## Os₉O₁₀ (No. 2)
DFT-HSE06 results
remark: doubtful: it includes the strain energy of another functional's geometry
formation energy per atom: 0.0 eV/atom

## Ni3AgCu2 (P3m1)
MACE-MPA-0 (machine-learned potential) results
formation energy per atom: 0.1 eV/atom

## ordered Si₀.₄Ge₀.₆ (No. 160)
PET-OMat-S (machine-learned potential) results
formation energy per atom: 0.0 eV/atom

## ErCoAlGa (No. 36)
PET-OMat-S (machine-learned potential) results
formation energy per atom: -0.5 eV/atom

## Sc₄As₃N (No. 221)
DFT-HSE06 results
remark: doubtful: it includes the strain energy of another functional's geometry
formation energy per atom: -1.4 eV/atom

## Cs₂La₂Bi₂S (No. 139)
DFT-HSE06 results
remark: doubtful: it includes the strain energy of another functional's geometry
formation energy per atom: -1.2 eV/atom

## ordered W₀.₅Mo₀.₅NbAs₂ (No. 25)
PET-OMAD-S (machine-learned potential) results
formation energy per atom: -0.4 eV/atom

## ZrPtSn2S8 (C2/m)
DFT-r2SCAN results
formation energy per atom: -0.8 eV/atom

## La4Ni6Rh2SiGe7 (I-42m)
SevenNet-0 (machine-learned potential) results
formation energy per atom: -0.8 eV/atom

## ZrV2S4 (Cm)
MACE-MPA-0 (machine-learned potential) results
formation energy per atom: -1.2 eV/atom

## InGa₂NAsP (No. 6), ordering with Pm symmetry, 67% of pairs unlike
MACE-MPA-0 (machine-learned potential) results
formation energy per atom: -0.2 eV/atom

## Rh₅Mn (No. 123)
DFT-PBEsol results
formation energy per atom: 0.0 eV/atom

## InFeRh₄Al₂ (No. 123)
r2SCAN+rVV10 results
remark: not the ground state
formation energy per atom: -0.7 eV/atom

## Pd₂AuIn (No. 123)
DFT-PBEsol results
formation energy per atom: -0.5 eV/atom

## ScSe₃ (No. 63)
SOGGA results
remark: doubtful: it includes the strain energy of another functional's geometry
formation energy per atom: -1.1 eV/atom

## HfSn₂PtTe₈ (No. 10)
SCAN+rVV10 results
remark: doubtful: it includes the strain energy of another functional's geometry
formation energy per atom: -0.3 eV/atom